Compound	Space group	Case	Functional	Remark	Result
alpha-Al2O3	-	point defect La_Al, total spin moment of 2 μB in the +2 charge state and 1 μB in the +1 charge state	hybrid DFT (HSE06)	such energies were too low in their lab check	vertical emission energy for recombination of a conduction band electron with the defect in charge state +2 6.24 eV; vertical valence-band-to-defect transition energy, initial charge +2 1.87 eV
diamond cubic Si	Fd-3m	Ga on Si's site next to interstitial Mn, net spin 5 μB at charge +1 and 4 μB at charge 0	HISS	such values missed their lab check	vertical emission energy for recombination of a conduction band electron with the defect in charge state +1 0.18 eV; vertical electron photoionization energy of the defect in charge state 0 0.36 eV; Eem^vert (h⁺ capture, initial q = 0) 1.06 eV; vertical valence-band-to-defect transition energy, initial charge +1 1.25 eV
wurtzite GaN	P63mc	Fe on Ga's site next to In on Ga's site, net spin 4 μB at charge +1 and 5 μB at charge 0	hybrid DFT (HSE06)	such energies were too low in their lab check	vertical emission energy for recombination of a conduction band electron with the defect in charge state +1 2.73 eV; vertical valence-band-to-defect transition energy, initial charge +1 0.49 eV
AlN	-	point defect P_Al, total spin moment of 1 μB in the +1 charge state and 0 μB in the 0 charge state, with a metastable structure in the +1 charge state	hybrid DFT (HSE06)	one charge is never the lowest (negative U); such energies were too low in their lab check	vertical emission energy for recombination of a conduction band electron with the defect in charge state +1 0.68 eV; vertical electron photoionization energy of the defect in charge state 0 3.86 eV; Eem^vert (h⁺ capture, initial q = 0) 1.73 eV; vertical valence-band-to-defect transition energy, initial charge +1 4.91 eV
monoclinic HfO2	P2_1/c	nearest-neighbor Nb_Hf–Si_Hf pair, total spin moment of 0 μB in the +1 charge state and 1 μB in the 0 charge state	HISS	the host also self-traps holes; such values missed their lab check	Eem^vert (h⁺ capture, initial q = 0) 3.45 eV; vertical valence-band-to-defect transition energy, initial charge +1 5.48 eV